Calculated properties

## Fe (No. 139), substitutional aluminum impurity, 1 in 32
PBE results
remark: doubtful: the average over energy may be far from the value at the Fermi level itself, and can even change the other way
density of states within about 0.4 eV of the Fermi energy: 1.259 states/eV per atom

## WMo2C3 (P-6m2), neutral W vacancy, 24-atom cell
LAK results
density of states within about 0.4 eV of the Fermi energy: 0.263 states/eV per atom

## WVS2Se2 (No. 187), phosphorus replacing selenium, 1 in 8
PBE results
density of states within about 0.4 eV of the Fermi energy: 0.338 states/eV per atom
spin polarisation near the Fermi level: 6.97 %
maximum local spin moment: 0.838 μ_B

## cubic ReO3 (Pm-3m), neutral O vacancy, 32-atom cell
r2SCAN results
remark: doubtful
density of states within about 0.4 eV of the Fermi energy: 0.303 states/eV per atom